## isolated slab with 6 metal-atom layers built from bulk ferroelectric Pca21 HfO2 in the (001) orientation, polar axis c, 1×2 cell, with 2 × (OH⁻ added on the positive face and H⁺ added on the negative face), doped with 1 La for Hf and 1 interstitial H per 52 Å² cell, dopants in the outermost cation layer at the polarization's negative face
LDA on r2SCAN+rVV10 geometries results
remark: not checked against measurements
solution energy (taking up hexagonal La2O3 and H2O and giving off monoclinic HfO2): -2.518 eV per La